crystal & symmetry & system & theory & remark & critical defect density n$_c$ for a 10% loss of lattice thermal conductivity (LTC) at room temperature [cm^-3] & critical defect density n$_c$ for a 50% loss of lattice thermal conductivity (LTC) at room temperature [cm^-3] \\
\hline
3C-SiC & F-43m & Na on C's site, charge +3, Na relaxed off the site, no free-carrier scattering & PBEsol (partly with r²SCAN force constants) + T-matrix and Boltzmann transport & the same calculation in r2SCAN missed its lab check on dopants that give free carriers; the defect's scattering is probably a little low; from a small supercell, whose images affect the defect strongly; rough, as a distortion around the defect is nearly unstable & 2.7e+18 & 3.6e+19 \\